amorphous silicon calcium boron oxynitride (Si0.82Ca0.13B0.05O0.634N0.807) by r2SCAN+rVV10 (remark: a learned potential made the glass) -> density 2.719 g/cc, modulus of elasticity in tension 134 GPa, cation coordination number (mean) 4.19, mean bond length ⟨d⟩ 1.839 Å, formation energy -1.87 eV/atom
amorphous InZnGaOx (In:Zn:Ga = 38:34:28) by r2SCAN+rVV10 (remark: a learned potential made the glass) -> density 6.105 g/cc, modulus of elasticity in tension 100 GPa, cation coordination number (mean) 4.85, mean bond length ⟨d⟩ 2.041 Å, formation energy -1.78 eV/atom
amorphous ZnGaInOx (Zn:Ga:In = 44:38:18) by r2SCAN with HSE06's shift (remark: a learned potential made the glass) -> index of refraction (n) for 633 nm light 2.000
amorphous Si95P5 oxide by DFT-r2SCAN (remark: a learned potential made the glass) -> static relative permittivity ε_r 3.82
amorphous hafnium lanthanum aluminum oxynitride (Hf0.58La0.28Al0.14O1.534N0.17) by r2SCAN+rVV10 (remark: a learned potential made the glass) -> density 7.650 g/cc, modulus of elasticity in tension 111 GPa, cation coordination number (mean) 6.02, mean bond length ⟨d⟩ 2.200 Å, formation energy -3.46 eV/atom
amorphous Al56Hf44 oxynitride with 40% N by r2SCAN+rVV10 (remark: a learned potential made the glass) -> density 6.644 g/cc, modulus of elasticity in tension 174 GPa, cation coordination number (mean) 5.01, mean bond length ⟨d⟩ 1.993 Å, formation energy -2.61 eV/atom
amorphous Si50Ca31Na10Mg9 oxide by r2SCAN+rVV10 (remark: a learned potential made the glass) -> density 2.735 g/cc, modulus of elasticity in tension 73.6 GPa, cation coordination number (mean) 4.91, mean bond length ⟨d⟩ 2.050 Å, formation energy -3.09 eV/atom
amorphous Se0.44Ge0.26As0.17Sb0.13 by DFT-r2SCAN (remark: a learned potential made the glass) -> static relative permittivity ε_r 17.3
amorphous Si79Al21 oxynitride with 27% N by r2SCAN with HSE06's shift (remark: a learned potential made the glass) -> calculated band gap energy by the Tauc method 5.78 eV, index of refraction (n) for 633 nm light 1.647
amorphous Ge0.39Se0.31Si0.3 by r2SCAN+rVV10 (remark: a learned potential made the glass) -> density 4.180 g/cc, modulus of elasticity in tension 57.6 GPa, average coordination number 3.38, mean bond length ⟨d⟩ 2.411 Å, formation energy -0.0298 eV/atom
amorphous La0.24Te0.76Ox by DFT-r2SCAN (remark: a learned potential made the glass) -> static relative permittivity ε_r 20.3
amorphous silicon calcium barium oxynitride (Si0.7Ca0.24Ba0.06O0.406N0.863) by r2SCAN+rVV10 (remark: a learned potential made the glass) -> density 3.167 g/cc, modulus of elasticity in tension 129 GPa, cation coordination number (mean) 4.78, mean bond length ⟨d⟩ 2.088 Å, formation energy -1.81 eV/atom
amorphous Y0.58Ta0.42O1.92 by DFT-r2SCAN (remark: a learned potential made the glass) -> static relative permittivity ε_r 19.5
amorphous Sn0.59Zn0.25Mg0.1W0.06O1.71 by DFT-r2SCAN (remark: a learned potential made the glass) -> static relative permittivity ε_r 15.0
amorphous Ta0.72Si0.28O2.36 by DFT-r2SCAN (remark: a learned potential made the glass) -> static relative permittivity ε_r 12.4
amorphous S0.5Si0.33Ge0.17 by r2SCAN with HSE06's shift (remark: a learned potential made the glass) -> index of refraction (n) for 1550 nm light 2.410
amorphous Sb0.4Se0.32S0.28 by r2SCAN+rVV10 (remark: a learned potential made the glass) -> density 4.724 g/cc, modulus of elasticity in tension 18.8 GPa, average coordination number 2.51, mean bond length ⟨d⟩ 2.574 Å, formation energy -0.210 eV/atom
amorphous Hf0.77Al0.12Ti0.11Ox by DFT-r2SCAN (remark: a learned potential made the glass) -> static relative permittivity ε_r 18.2
amorphous Fe-B (30 at.% B, balance Fe) by DFT-r2SCAN (remark: a learned potential made the glass) -> density 7.148 g/cc, average coordination number 12.0, mean bond length ⟨d⟩ 2.412 Å, formation energy -0.0215 eV/atom
amorphous Ge33Te45Se22 by DFT-r2SCAN (remark: a learned potential made the glass) -> static relative permittivity ε_r 21.4
amorphous Ge32Te36Se32 by DFT-r2SCAN (remark: a learned potential made the glass) -> static relative permittivity ε_r 16.8
amorphous Al38Zn34Sn28 oxide by r2SCAN with HSE06's shift (remark: a learned potential made the glass) -> calculated band gap energy by the Tauc method 3.08 eV, index of refraction (n) for 633 nm light 1.899
amorphous B-N (25 at.% N, balance B, ρ = 1.995 g/cm³) by r2SCAN+rVV10 (remark: a learned potential made the glass) -> modulus of elasticity in tension 211 GPa, average coordination number 4.23, mean bond length ⟨d⟩ 1.667 Å, formation energy -0.286 eV/atom, pressure P -4.6 GPa
amorphous Si68B27Zr5 oxynitride with 59% N by r2SCAN with HSE06's shift (remark: a learned potential made the glass) -> calculated band gap energy by the Tauc method 3.85 eV, index of refraction (n) for 633 nm light 1.854